Calculated properties

formula	symmetry	system	functional	remark	result
Al	Fm-3m	decohesion at a (111) layer of germanium atoms substituting for aluminum, 3.63 Ge per nm² or 1 per 4 primitive cells of the plane, neutral cell, cut between atomic planes 2.30 Å apart	r2SCAN+rVV10 on r2SCAN geometries	not checked against measurements	W_sep(with Ge) − W_sep(pure) per Ge atom for rigid cleavage -0.39 eV; rigid-block cohesive strength estimated at the separation of maximum traction in r2SCAN 12.1 GPa; relative change in maximum cleavage stress with respect to the pristine crystal, estimated at the separation where the r²SCAN traction peaks -13.4 %
Ag	Fm-3m	decohesion at a (111) layer of germanium atoms substituting for silver, 3.42 Ge per nm² or 1 per 4 primitive cells of the plane, neutral cell, cut between atomic planes 2.37 Å apart	DFT-r2SCAN	not checked against measurements	W_sep(with Ge) − W_sep(pure) per Ge atom for rigid cleavage -0.37 eV; σ_max of the rigid traction–separation curve 11.0 GPa; relative shift of the maximum traction from the pure-crystal value -10.0 %